monoclinic Cl1 Sb1 Te1 (C2/m)
functional: r2SCAN+D3(BJ)
mean atomic volume: 31.0 A^3/atom

trigonal As2 Ga2 In1 Sb1 (P3m1)
functional: PET-OMat-S (machine-learned potential)
elastic tensor component C44: 26.11 GPa
isotropic Poisson ratio (VRH): 0.270
empirical Vickers hardness estimate: 3.815 GPa
longitudinal sound velocity vl (polycrystalline): 3.918 km s⁻¹
isotropic aggregate VS: 2.201 km s⁻¹
Debye temperature from elastic constants: 240.4 K

orthorhombic Ca6 Ni3 Pd1 Rh2 (Immm)
functional: r²SCAN
mean atomic volume: 19.9 A^3/atom

hexagonal Mg1 Ni1 Sc1 (P-62m)
functional: LDA
calculated VBM–CBM gap: 0.00 eV

tetragonal As1 Ni6 Sn1 (P4/mmm)
functional: rev-vdW-DF2
mean atomic volume: 12.1 A^3/atom

HfAuIn (F-43m)
functional: PET-OMAD-S (machine-learned potential)
longitudinal sound velocity vl (polycrystalline): 4.003 km s⁻¹
isotropic aggregate VS: 2.125 km s⁻¹
Debye temperature from elastic constants: 253.4 K

tetragonal Al4 Ba2 Ge1 Si3 (P-4m2)
functional: HISS+SOC
calculated VBM–CBM gap: 0.00 eV

hexagonal Sc1 Te1 (P63/mmc), (0001) biaxial strain, ε∥ = +1.6%, ε⊥ = 0
functional: GGA-PBEsol
calculated VBM–CBM gap: 0.00 eV

Ba2ZrGeO6 (P4/mmm)
functional: MACE-MPA-0 (machine-learned potential)
mean atomic volume: 14.1 A^3/atom

LaNiO2 (P4/mmm), -0.8% biaxial strain in the (001) plane
functional: HSE
remark: doubtful
lowest zone-center optical phonon frequency (negative if imaginary): -143.2 cm⁻¹

rhombohedral Ba1 Ge1 Rh1 Sr1 (R3m)
functional: GGA-PBEsol
orientation-averaged ρλ product: 17.75 10⁻¹⁶ Ω m²
(ρλ)_ab: 12.63 10⁻¹⁶ Ω m²
c-axis resistivity–mean free path product: 93.87 10⁻¹⁶ Ω m²
isotropic Poisson ratio (VRH): 0.345

trigonal Mg3 S4 Te2 Zn3 (P3m1)
functional: rev-vdW-DF2
mean atomic volume: 24.4 A^3/atom

V4AgCuC2 (P-6m2)
functional: SCAN
calculated VBM–CBM gap: 0.00 eV

monoclinic Cu1 Ga1 Mg1 Se3 (Cm)
functional: GGA-PBEsol
shear modulus (VRH average): 21.62 GPa
E_Hill: 57.99 GPa
isotropic Poisson ratio (VRH): 0.341
longitudinal sound velocity vl (polycrystalline): 4.353 km s⁻¹
isotropic aggregate VS: 2.136 km s⁻¹

trigonal Ag1 Al1 Co2 (P3m1), +2% [1-100] uniaxial strain
functional: AM05
net magnetization: 0.80 μB/atom

tetragonal Ac1 Al1 O4 Sr1 (I4mm)
functional: r²SCAN
length of lattice vector a: 3.799 Å
lattice parameter c: 12.90 Å
crystal density: 7.237 g/cm^3
⟨dNN⟩: 2.138 Å